Calculated properties

With r2SCAN+D3(BJ), we obtain for AgSbS2 (Pnma) a ΔEf of -0.29 eV atom⁻¹. Experiment gives AgSbS2 (phase not stated) a formation enthalpy of -103 kJ/mol (298 K, EMF).
Calculations on BiSc3O (Pm-3m) (at the lattice parameters of Sc3InO) with r2SCAN meta-GGA yield a mean nearest-neighbour (NN) spacing of 2.406 Å and an average Bi-site bond length (12 nearest neighbors) of 3.142 Å.